LiLa₄AuO₈ (Cmmm) by DFT-r2SCAN => ΔEf -2.98 eV per atom